First-principles data

formula  symmetry  case  method  remark  mean distance from Fe to its 12 nearest neighbours [Å]
CrFePt6  #51  2 + 2 superlattice  DFT-PBEsol  -  2.726
Mn10FeCo  #65  2 + 2 superlattice  DFT-PBEsol  doubtful  2.447
Fe3Ni  #12  -  DFT-PBEsol  -  2.489